First-principles data

Formula & Space group & Method & CBM effective mass [m₀] \\
\hline
NdMn$_3$V$_4$O$_{12}$ & R-3 & r2SCAN+U & 2.70 \\
K$_2$NaBiO$_4$ & I-4 & r²SCAN & 0.66 \\
C$_8$H$_2$Cl$_2$N$_2$O$_2$ & Pnma & r2SCAN+rVV10 & 2.50 \\
KMnCr$_2$O$_8$ & P-1 & r2SCAN+U & 12.00 \\
C$_9$H$_{11}$BO$_4$ & P-1 & r2SCAN+rVV10 & 4.80 \\
RbHgAsCl$_6$ & P312 & r2SCAN+rVV10 & 1.20 \\
CsMnBr$_3$ & P6$_3$/mmc & r2SCAN+U+rVV10 & 3.40 \\
Rb3Sn2Br4Cl3 & Imm2 & r2SCAN+rVV10 & 0.42 \\
BaAl$_4$As$_2$O$_{12}$ & I4/m & r²SCAN & 0.60 \\
Mg$_2$B$_2$O$_5$ & P1 & r²SCAN & 0.49 \\
MgInAlO$_4$ & P4$_1$22 & r²SCAN & 0.35 \\
Eu$_2$Mn(BO$_3$)$_2$ & C2/m & r2SCAN+U & 0.83 \\
PbInTiI$_6$ & P1 & r2SCAN+U+rVV10 & 6.80 \\
Sc$_7$Cl$_{12}$ & R3 & r²SCAN & 8.90 \\
MnPO$_4$ & Pnma & r2SCAN+U & 1.70 \\
K$_2$RaNb$_2$O$_7$ & I4/mmm & r²SCAN & 0.49 \\